| Crystal | Case | Functional | Remark | Thermochemical threshold energy at 0 K [eV] |
|---|---|---|---|---|
| gas-phase electron-impact dissociative ionization e + TaCl₅(C₂H₄) → TaCl₅⁺ + C₂H₄ + 2e | - | B2GP-PLYP-D3(BJ)//ωB97X-D3(BJ) | not checked against measurements | 10.60 |
| reaction CH₃CF₃(g) + e⁻ → CH₃CF₂⁺(g) + F(g) + 2e⁻ | parent molecule: 1,1,1-trifluoroethane | PBE0-D3(BJ)//ωB97X-D3(BJ) | - | 13.04 |
| process SbF₂(g) + e⁻ → SbF(g) + F⁺(g) + 2e⁻ | - | r2SCAN-D4//ωB97X-D3(BJ) | not checked against measurements | 22.06 |
| process RuF(CO)₂(g) + e⁻ → Ru(CO)₂(g) + F⁺(g) + 2e⁻ | - | ωB97M-V//ωB97X-D3(BJ) | not checked against measurements | 22.29 |
| dissociative electron attachment to gas-phase CH₃Br yielding CH₂Br⁻ + H | - | CCSD(T)//ωB97X-D3(BJ) | not checked against measurements | 3.36 |
| electron-attachment-induced cleavage of vapor-phase SeH(NH₂) into neutral Se(NH₂) and the atomic hydrogen anion | - | PBE0-D3(BJ)//ωB97X-D3(BJ) | not checked against measurements | 2.12 |
| the gas-phase dissociative ionization e⁻ + GaMe2(nPr) → GaMe(nPr) + CH3⁺ + 2 e⁻ | - | r2SCAN-D4//ωB97X-D3(BJ) | not checked against measurements | 13.13 |
| dissociative electron attachment to gas-phase VI₃ yielding VI₂⁻ + I | - | CCSD(T)//ωB97X-D3(BJ) | not checked against measurements; some of this molecule's thresholds have a large triples correction | 0.16 |
| process MnBr(CO)₄(g) + e⁻ → Mn(CO)₄(g) + Br⁺(g) + 2e⁻ | - | r2SCAN-D4//ωB97X-D3(BJ) | not checked against measurements; a ground state's spin is unsure | 15.15 |
| process CHBrI(g) + e⁻ → CBrI(g) + H⁺(g) + 2e⁻ | - | ωB97M-V//ωB97X-D3(BJ) | not checked against measurements | 17.29 |
| gas-phase ion-pair formation e⁻ + Mg(NH2)(OtBu) → Mg(NH2)⁻ + OtBu⁺ (rearranged) + e⁻ | - | ωB97M-V//ωB97X-D3(BJ) | not checked against measurements | 8.98 |
| the gas-phase dissociative electron attachment e⁻ + GeMe3(OiPr) → GeMe3⁻ + OiPr | - | r2SCAN-D4//ωB97X-D3(BJ) | not checked against measurements | 2.69 |
| gas-phase dissociative ionization e⁻ + Sn(NMe2)2 → Sn(NMe2)⁺ + NMe2 + 2 e⁻ | - | r2SCAN-D4//ωB97X-D3(BJ) | not checked against measurements | 8.75 |
| gas-phase dissociative electron attachment e⁻ + nPrNH2 → CH3CH2CH2NH⁻ + H | parent molecule: propylamine | B2GP-PLYP-D3(BJ)//ωB97X-D3(BJ) | not checked against measurements | 3.55 |
| the gas-phase dissociative ionization e⁻ + GeCl3(NEtMe) → GeCl2(NEtMe) + Cl⁺ + 2 e⁻ | - | r2SCAN-D4//ωB97X-D3(BJ) | not checked against measurements | 16.64 |
| the gas-phase dissociative electron attachment e⁻ + Si(iBu)F2 → Si(iBu)F + F⁻ | - | ωB97M-V//ωB97X-D3(BJ) | not checked against measurements | 1.69 |